DFT results

crystal & case & functional & remark & result \\
\hline
CCCC(CF$_2$)O adsorbed on Al-terminated theta-CuAl$_2$(001) & - & RPBE//rev-vdW-DF2 & the same calculation in rev-vdW-DF2 missed its lab check & formation energy ΔE$_f$ with respect to gaseous CH$_4$, H$_2$O, HF and H$_2$ 9.97 eV \\
an interstitial H2 molecule in amorphous Ga-Zn oxide (Ga:Zn = 1:2) & mean over sites beside voids, Fermi level at the conduction band minimum, against H2 gas & HSE06 (relaxed in HSE06) & a learned potential made the glass; not checked against measurements & formation energy of molecular H$_2$ (q = 0) 0.07 eV \\
CHC* on O-precovered Mo(110), 10.7 O nm⁻² & surface cell area 1.12 nm² & RPBE//rev-vdW-DF2 & the same calculation in rev-vdW-DF2 missed its lab check on clean surfaces; the layer has a lower arrangement that the search missed & formation energy (reference species: CH$_4$(g), H$_2$(g)) 2.86 eV; ΔΔE_ads vs. clean surface (positive = weaker binding) 1.14 eV \\
adsorbed SiH$_2$F on Si-terminated TaSi$_2$(10$\bar{1}$2) & - & RPBE//rev-vdW-DF2 & the same calculation in rev-vdW-DF2 missed its lab check & formation energy w.r.t. HF(g) + SiH$_4$(g) + H$_2$(g) -1.33 eV \\
CH$_3$C(CH$_2$)(O)C(CH$_2$)CH$_2$ adsorbed on the Ru(10$\bar{1}$1) surface & - & optB88-vdW//rev-vdW-DF2 & the same calculation in rev-vdW-DF2 missed its lab check & formation energy w.r.t. CH$_4$(g) + H$_2$O(g) + H$_2$(g) 3.76 eV \\
N on O's site in amorphous InGaZnO4 & at an O site originally bonded to In at 2.05 Å, In at 2.06 Å, In at 2.12 Å, Fermi level at the conduction band minimum, against ½N2 and ½O2 & HSE06 & a learned potential made the glass; not checked against measurements, and a related check on crystals missed; one site in one model & defect formation energy, q = -1 4.02 eV \\
F on O's site in amorphous Ga-Zn oxide (Ga:Zn = 2:1) & at an O site originally bonded to Ga at 1.80 Å, Ga at 1.84 Å, Zn at 2.13 Å, Fermi level at the conduction band minimum, against ½F2 and ½O2 & DD-PBE0 & a learned potential made the glass; not checked against measurements; one site in one model; the ion has left its site, so it's more like an interstitial near a neutral vacancy & defect formation energy, q = -1 -0.70 eV \\
a-InGaZnO (In:Ga:Zn = 2:1:3) with one O atom replaced by F & O site originally coordinated by Ga (1.87 Å) and three Zn (1.97, 2.02, 2.20 Å), E$_F$ at the CBM, referenced to ½F$_2$ and ½O$_2$ & DD-PBE0 & a learned potential made the glass; not checked against measurements; one site in one model & defect formation energy, q = +1 -0.96 eV \\